We ran r2SCAN on an interstitial selenium atom (Se$_{\mathrm{i}}$) in Al$_{5}$Co$_{2}$ (space group No. 194) and found that its Se binding energy (one added atom) is -3.06 eV, its relaxation volume Ω$_{rel}$ of an interstitial selenium atom is 22.8 Å³ and its change in total magnetic moment of the cell on adding one Se atom is 0.00 Bohr magnetons.